r²SCAN+rVV10 run on a 2-atom Sb cluster on bare NiAl(110), lowest flat-lying form finished: shortest Sb-Sb distance in the cluster = 3.11 angstrom, shortest distance to a surface Ni atom = 2.54 angstrom, sum of the Bader charges of the cluster atoms = -0.78 e, ms of the cluster (Hirshfeld, net) = 0.0 μB, cluster adhesion energy referenced to the unrelaxed gas-phase cluster in its supported shape (positive means bound) = 5.83 eV